First-principles data

Compound & Symmetry & Case & Theory & Remark & Result \\
\hline
EuZnSiSe4 & Ama2 & - & PET-OMat-S (machine-learned potential) & - & shear modulus (Hill average) 17.54 GPa; Young's modulus (Hill average) 44.17 GPa \\
YH2Cl & P6/mmm & - & PBEsol & - & shear modulus (Hill average) 22.86 GPa; Young's modulus (Hill average) 61.34 GPa; elastic constant C11 127.0 GPa; elastic constant C12 37.38 GPa; elastic constant C13 3.39 GPa; elastic constant C33 250.6 GPa \\
PbCd4S5 & C2/m & - & SevenNet-l3i5 (machine-learned potential) & - & shear modulus (Hill average) 26.51 GPa; Young's modulus (Hill average) 70.10 GPa; Poisson's ratio (Hill average) 0.322; longitudinal speed of sound in a polycrystal 4.052 km/s; transverse speed of sound in a polycrystal 2.075 km/s; elastic Debye temperature 246.8 K \\
GaInSb2 & P3m1 & - & LDA & - & shear modulus (Hill average) 26.55 GPa; Young's modulus (Hill average) 67.66 GPa; elastic constant C11 86.89 GPa; elastic constant C12 33.99 GPa; elastic constant C13 25.21 GPa; elastic constant C33 107.0 GPa \\
PbZrO3 & P4mm & constrained to the PbTiO3 lattice & PBEsol & - & shear modulus (Hill average) 65.69 GPa; Young's modulus (Hill average) 179.1 GPa; elastic constant C11 329.2 GPa; elastic constant C12 130.8 GPa; elastic constant C13 180.3 GPa; elastic constant C33 322.6 GPa \\
InGaAlN3 & Cc & - & PET-OMAD-S (machine-learned potential) & - & shear modulus (Hill average) 85.69 GPa; Young's modulus (Hill average) 219.6 GPa \\
MnFe2 & C2/m & - & MACE-MPA-0 (machine-learned potential) & - & shear modulus (Hill average) 89.85 GPa; Young's modulus (Hill average) 218.4 GPa; Poisson's ratio (Hill average) 0.216; longitudinal speed of sound in a polycrystal 5.352 km/s; transverse speed of sound in a polycrystal 3.222 km/s; elastic Debye temperature 482.1 K \\
CuAu-ordered AgInSe2 & P-4m2 & - & LDA & doubtful & shear modulus (Hill average) 13.95 GPa; Young's modulus (Hill average) 38.87 GPa; elastic constant C11 84.20 GPa; elastic constant C12 42.74 GPa; elastic constant C13 54.90 GPa; elastic constant C33 74.49 GPa \\